Compound & System & Theory & Ge–Ge_LG distance (LG: leaving group) [angstrom] & Imaginary frequency magnitude [cm^-1] \\
\hline
the second transition state in the aqueous oxidation of the Ge-Ge bond of Ge(OGeH3)3-GeH3 (a cluster model of germanium under its native oxide) by H2O2 & 3 further explicit waters, etchant at 1 mol/L, multistep oxidation; at this point: Ge-O forms, Ge-Ge breaks, O-O breaks and H transfer & B3LYP-D4/C-PCM & 2.544 & 442 \\
second transition state in the aqueous cleavage of the Ge-Ge bond of Ge(GeH3)(OH)F-GeH3 (a cluster model of germanium) by HF & 3 further explicit waters, etchant at 1 mol/L, associative path; at this point: Ge-Ge breaks & B3LYP-D4/C-PCM & 3.680 & 45 \\